Density: theory against experiment

### K2MgCr2O8·2H2O (P-1)
| source | value | notes |
|---|---|---|
| r2SCAN+rVV10 | 2.71 g/cm³ | calculated |
| DFT (r2SCAN) | 2.65 g/cm³ | calculated |
| measured | 2.59 g/cm³ | triclinic |

### UPb (I41/amd)
| source | value | notes |
|---|---|---|
| DFT (r2SCAN) | 12.59 g/cm³ | calculated |
| DFT-PBEsol | 14.51 g/cm³ | calculated |
| measured | 13.27 g/cm³ | tetragonal, related to α-ThSi2, X-ray density, X-ray powder diffraction |

### Zr2Si (I4/mcm)
| source | value | notes |
|---|---|---|
| DFT-PBEsol | 6.182 g/cm³ | calculated |
| DFT-PBE | 6 g/cm³ | calculated |
| DFT (r2SCAN) | 6.01 g/cm³ | calculated |
| measured | 6 g/cm³ | C16 |
| measured | 5.96 g/cm³ | C16 tetragonal |
| measured | 5.8 g/cm³ | - |
| measured | 5.99 g/cm³ | - |

### alpha-TeI (P-1)
| source | value | notes |
|---|---|---|
| r2SCAN+D4 | 5.29 g/cm³ | calculated |
| PBE+D3(BJ) | 5.63 g/cm³ | calculated |
| r2SCAN+rVV10 | 5.42 g/cm³ | calculated |
| measured | 5.49 g/cm³ | α, single crystal, X-ray density, X-ray diffraction |
| measured | 5.41 g/cm³ | α, single crystal, observed density, direct density measurement |

### PrVO4 (I41/amd)
| source | value | notes |
|---|---|---|
| DFT (r2SCAN) | 4.77 g/cm³ | calculated |
| hybrid DFT (HSE06) | 4.79 g/cm³ | calculated |
| r2SCAN+rVV10 | 4.82 g/cm³ | calculated |
| measured | 4820 kg/m³, or 4.82 g/cm³ | - |

### shandite-type Rh3Pb2Se2
| source | value | notes |
|---|---|---|
| DFT (r2SCAN) | 10.39 g/cm³ | calculated |
| DFT-PBEsol | 10.75 g/cm³ | calculated |
| measured | 10.76 g/cm³ | X-ray density |

### EuAgAs (P63/mmc)
| source | value | notes |
|---|---|---|
| DFT-PBE | 7.75 g/cm³ | calculated |
| DFT (r2SCAN) | 7.83 g/cm³ | calculated |
| DFT-PBEsol | 8.325 g/cm³ | calculated |
| measured | 7.76 g/cm³ | Ni2In type, single crystal, X-ray density, X-ray diffraction |

### CeSi2 (I41/amd)
| source | value | notes |
|---|---|---|
| DFT-PBEsol | 5.661 g/cm³ | calculated |
| DFT-PBE | 5.47 g/cm³ | calculated |
| DFT (r2SCAN) | 5.34 g/cm³ | calculated |
| measured | 5.31 g/cm³ | body-centred tetragonal |

### MgBe13 (Fm-3c)
| source | value | notes |
|---|---|---|
| DFT (r2SCAN) | 1.83 g/cm³ | calculated |
| r2SCAN+rVV10 | 1.84 g/cm³ | calculated |
| measured | 1.79 g/cm³ | 298 K |
| measured | 1.788 g/cm³ | X-ray density |

### Cs2CO3 (P21/c)
| source | value | notes |
|---|---|---|
| r2SCAN+rVV10 | 4.45 g/cm³ | calculated |
| DFT (r2SCAN) | 4.26 g/cm³ | calculated |
| measured | 4.24 g/cm³ | - |
| measured | 4.2 g/cm³ | 298 K |

### PNCl2 (Pna21)
| source | value | notes |
|---|---|---|
| rev-vdW-DF2 | 2.21 g/cm³ | calculated |
| measured | 2.22 g/cm³ | poly(phosphonitrile chloride), orthorhombic, crystal density |

### Sr2PdO3 (Immm)
| source | value | notes |
|---|---|---|
| hybrid DFT (HSE06) | 6.08 g/cm³ | calculated |
| DFT-PBE | 5.876 g/cm³ | calculated |
| DFT (r2SCAN) | 6.05 g/cm³ | calculated |
| measured | 6.06 g/cm³ | X-ray density, X-ray powder diffraction |